First-principles data

formula	system	theory	remark	¹⁷O hyperfine coupling (Axx + Ayy + Azz)/3 [MHz]	axial component of the ¹⁷O hyperfine tensor, (A∥ − A_iso)/2 [MHz]
α-quartz silica	pair made of a Zr-for-Si substitution and H at an interstitial site (Zr_Si–Hᵢ), charge 0, spin 1/2, about C1 symmetry, nucleus: O with 2 Si at 1.61 Å, 3.72 Å from the atom with the most spin	r2SCAN on HSE06 geometries	this charge is never the stable one; in a test radical the isotropic part was over 25% off the all-electron value	-29.6	-4.27